- bare buckled-dimer Ge(100)-p(2×2) vs a-SiO₂ (4.1 OH/nm²), initial uptake of Si2H6 with no inhibitor, precursor at 10 Pa: transition-state theory on rev-vdW-DF2//r2SCAN+rVV10 (no better than guessing on published processes) (remark: this method missed its lab check on sticking probabilities; first steps on ideal surfaces, not a film's selectivity; one patch of a glass that a learned potential made; the limits are for a further step that takes 1 s or no time; the slab has a lower form; this approach missed its lab check on selectivity; uptake on bare Ge is rough) lower limit of log₁₀[r_uptake(bare Ge)/r_uptake(SiO₂)] at 400 °C 4.8, lower limit of log₁₀[r_uptake(bare Ge)/r_uptake(SiO₂)] at 500 °C 3.7, lower limit of log₁₀[r_uptake(bare Ge)/r_uptake(SiO₂)] at 600 °C 2.9, log10 uptake rate ratio (bare Ge/SiO₂, 400 °C, upper bound) 7.2, log10 uptake rate ratio (bare Ge/SiO₂, 500 °C, upper bound) 6.3, log10 uptake rate ratio (bare Ge/SiO₂, 600 °C, upper bound) 5.7